Calculated properties

* gaseous Hf(SiH3)Cl3, name: trichloro(silyl)hafnium: CCSD(T)//ωB97X-D3(BJ) (remark: not checked against measurements) vertical ionization energy 9.73 eV, adiabatic ionization energy 9.00 eV, vertical electron affinity 0.93 eV, adiabatic electron affinity 1.32 eV, anion vertical detachment energy 1.94 eV
* gaseous In(OSiH3), name: (siloxo)indium: PBE0-D3(BJ)//ωB97X-D3(BJ) (remark: not checked against measurements) vertical ionization energy 9.56 eV, adiabatic ionization energy 9.13 eV, vertical electron affinity 0.29 eV, adiabatic electron affinity 0.41 eV, anion vertical detachment energy 0.55 eV
* gaseous MoCp(OMe)2, name: (cyclopentadienyl)dimethoxomolybdenum: PBE0-D3(BJ)//ωB97X-D3(BJ) (remark: not checked against measurements) vertical ionization energy 6.04 eV, adiabatic ionization energy 5.73 eV, adiabatic electron affinity 0.74 eV, anion vertical detachment energy 0.96 eV
* gaseous SiCl2(NMe2)2, name: dichlorobis(dimethylamino)silane: PBE0-D3(BJ)//ωB97X-D3(BJ) (remark: not checked against measurements) vertical ionization energy 8.44 eV, adiabatic ionization energy 7.77 eV
* gaseous Cu(OH)(dmap), name: (1-dimethylamino-2-propoxo)(hydroxo)copper: B2GP-PLYP-D3(BJ)//ωB97X-D3(BJ) (remark: not checked against measurements) vertical ionization energy 8.72 eV
* gaseous GeH2, name: germylene: B2GP-PLYP-D3(BJ)//ωB97X-D3(BJ) vertical ionization energy 9.43 eV
* gaseous InEt3, name: triethylindium: B2GP-PLYP-D3(BJ)//ωB97X-D3(BJ) (remark: not checked against measurements) vertical ionization energy 8.24 eV, adiabatic ionization energy 7.33 eV, adiabatic electron affinity 0.30 eV, anion vertical detachment energy 1.00 eV
* gaseous NbF4(NCO), name: tetrafluoro(isocyanato)niobium: r2SCAN-D4//ωB97X-D3(BJ) (remark: not checked against measurements) vertical ionization energy 11.95 eV, adiabatic ionization energy 10.68 eV, vertical electron affinity 1.33 eV, adiabatic electron affinity 2.04 eV, anion vertical detachment energy 2.53 eV
* gaseous AlH(CF3), name: hydrido(trifluoromethyl)aluminium: CCSD(T)//ωB97X-D3(BJ) (remark: not checked against measurements) vertical ionization energy 8.59 eV, adiabatic ionization energy (the cation is rearranged) 6.05 eV, vertical electron affinity 1.49 eV, adiabatic electron affinity 1.92 eV, anion vertical detachment energy 2.30 eV
* gaseous AlCl2(NC4H8), name: dichloro(pyrrolidino)aluminium: PBE0-D3(BJ)//ωB97X-D3(BJ) vertical ionization energy 8.59 eV
* gaseous RuF3(NH2), name: amidotrifluororuthenium: CCSD(T)//ωB97X-D3(BJ) (remark: not checked against measurements; a ground state's spin is unsure) vertical ionization energy 10.41 eV, adiabatic ionization energy 9.63 eV, vertical electron affinity 3.40 eV, adiabatic electron affinity 3.56 eV
* gaseous IF5, name: iodine pentafluoride: ωB97M-V//ωB97X-D3(BJ) (remark: not checked against measurements) vertical ionization energy 13.08 eV, adiabatic ionization energy 12.61 eV, vertical electron affinity 0.50 eV, anion vertical detachment energy 4.52 eV
* gaseous GeH(vinyl), name: hydrido(vinyl)germanium: CCSD(T)//ωB97X-D3(BJ) (remark: not checked against measurements) vertical ionization energy 8.88 eV, adiabatic ionization energy (the cation is rearranged) 7.45 eV, vertical electron affinity 0.89 eV, adiabatic electron affinity 0.99 eV, anion vertical detachment energy 0.99 eV
* gaseous Nb(OEt)3, name: triethoxoniobium: PBE0-D3(BJ)//ωB97X-D3(BJ) (remark: not checked against measurements) vertical ionization energy 5.47 eV, adiabatic ionization energy 5.38 eV
* gaseous SiF(OH)2, name: fluorodihydroxosilicon: PBE0-D3(BJ)//ωB97X-D3(BJ) (remark: not checked against measurements) vertical ionization energy 9.04 eV, adiabatic ionization energy 7.54 eV, vertical electron affinity 0.83 eV, adiabatic electron affinity 1.52 eV, anion vertical detachment energy 2.48 eV
* gaseous GeH3, name: germyl radical: B2GP-PLYP-D3(BJ)//ωB97X-D3(BJ) (remark: not checked against measurements) vertical ionization energy 8.69 eV, adiabatic ionization energy 7.90 eV, vertical electron affinity 0.94 eV, adiabatic electron affinity 1.52 eV, anion vertical detachment energy 2.07 eV
* gaseous SiCl(NMe2)2, name: chlorobis(dimethylamido)silicon: PBE0-D3(BJ)//ωB97X-D3(BJ) (remark: not checked against measurements) vertical ionization energy 7.20 eV, adiabatic ionization energy 5.87 eV, vertical electron affinity 0.56 eV, adiabatic electron affinity 1.49 eV, anion vertical detachment energy 2.19 eV
* gaseous TeO3, name: tellurium trioxide: PBE0-D3(BJ)//ωB97X-D3(BJ) (remark: not checked against measurements) vertical ionization energy 12.25 eV, adiabatic ionization energy 11.30 eV, vertical electron affinity 2.51 eV, anion vertical detachment energy 4.44 eV
* gaseous AsH2(SH), name: (sulfanyl)arsine: r2SCAN-D4//ωB97X-D3(BJ) (remark: not checked against measurements) vertical ionization energy 9.57 eV, adiabatic ionization energy 8.99 eV, adiabatic electron affinity 0.46 eV, anion vertical detachment energy 1.49 eV
* gaseous GaH(OH), name: hydrido(hydroxo)gallium: B2GP-PLYP-D3(BJ)//ωB97X-D3(BJ) (remark: not checked against measurements) vertical ionization energy 8.26 eV, adiabatic ionization energy 7.23 eV, vertical electron affinity 0.94 eV, adiabatic electron affinity 1.33 eV, anion vertical detachment energy 1.81 eV
* gaseous SnH, name: tin monohydride: B2GP-PLYP-D3(BJ)//ωB97X-D3(BJ) (remark: not checked against measurements) vertical ionization energy 7.26 eV, adiabatic ionization energy 7.26 eV, vertical electron affinity 1.07 eV, adiabatic electron affinity 1.08 eV, anion vertical detachment energy 1.08 eV
* gaseous C6H5Br, name: bromobenzene: CCSD(T)//ωB97X-D3(BJ) vertical ionization energy 9.14 eV, adiabatic ionization energy 8.97 eV
* gaseous TaMeCl2, name: dichloro(methyl)tantalum: B2GP-PLYP-D3(BJ)//ωB97X-D3(BJ) (remark: not checked against measurements; a ground state's spin is unsure) vertical ionization energy 7.39 eV, adiabatic ionization energy 7.06 eV, vertical electron affinity 1.03 eV, adiabatic electron affinity 1.12 eV, anion vertical detachment energy 1.32 eV
* gaseous GaH2(OtBu), name: (tert-butoxo)dihydridogallium: ωB97M-V//ωB97X-D3(BJ) (remark: not checked against measurements) vertical ionization energy 9.78 eV, adiabatic ionization energy 8.95 eV, adiabatic electron affinity 0.23 eV, anion vertical detachment energy 1.13 eV